* IrMnBiO₆ (space group No. 102): r2SCAN+U total magnetic moment per atom 0.00 Bohr magnetons per atom
* KBiNO₃Cl₃ (space group No. 14): r2SCAN shifted to the HSE06 gap zero-frequency electronic refractive index 1.86, high-frequency dielectric constant 3.44, real part of the complex refractive index at 589 nm 1.90, birefringence in the long-wavelength limit 0.053, birefringence at 589 nm 0.057, Abbe number 26
* Al₂Ba₂As₃ (space group No. 12): r2SCAN+rVV10 second-order elastic constant C46 7.6 GPa
* ZnAg₄ (space group No. 139): DFT-r2SCAN perceptual lightness L* 97, color coordinate a* -3, CIE b* 7, C*_ab 7